When TiBiS2 (No. 187) (lattice parameters set to TiBiSe2 values) is calculated with PBEsol+DMFT, the largest persistent d-electron local moment in the paramagnet is 0.458 μB, the largest instantaneous d-shell magnetic moment is 1.557 μB and the quasiparticle mass enhancement is 1.446. We ran PBEsol on magnesium tetraphosphide (No. 14) and found that its formation energy per atom is -0.3 eV/atom. We ran PBEsol on CdSnGeO4 (No. 26) and found that its bulk modulus is 101 GPa. We ran LDA on Al6As5Sb (C222) and found that its harmonic mean of the directional hole effective masses is 0.254 m_e. We ran PBEsol on half-Heusler HfIrSb (No. 216) and found that its harmonic mean of the directional hole effective masses is 0.283 m_e, its Hill shear modulus is 75.49 GPa, its polycrystalline Young's modulus (Hill) is 197.1 GPa, its elastic modulus C11 is 261.5 GPa, its elastic modulus C12 is 122.9 GPa and its elastic modulus C44 is 79.92 GPa. When NbZr2TiN4 (No. 25) is calculated with PBEsol, the lowest zone-center optical phonon frequency (negative if imaginary) is 145.0 cm⁻¹. We ran r2SCAN on TiTaMoAl (No. 35) and found that its density of electronic states g(E) within roughly 0.4 eV on either side of the Fermi level is 0.523 states/eV per atom and its largest normal-mode wavenumber at the simulation cell's Brillouin-zone center is 330.3 cm⁻¹. We ran HSE06 on Ba2Sb (Fm-3m) and found that its lowest zone-center optical phonon frequency (negative if imaginary) is 78.49 cm⁻¹. We ran HSE12s on Au2Ag3 (No. 12) and found that its lowest zone-center optical phonon frequency (negative if imaginary) is 74.32 cm⁻¹. We ran HISS on rutile titanium(IV) oxide (No. 136) and found that its lowest zone-center optical phonon frequency (negative if imaginary) is 108.5 cm⁻¹. When CsCl-type PdIn (+2.25% uniaxial deformation along [111]) is calculated with PBEsol, the mean atomic volume is 17 Å³ per atom. We ran HSE06 on SnSi6C (No. 111) and found that its mean atomic volume is 19 Å³ per atom.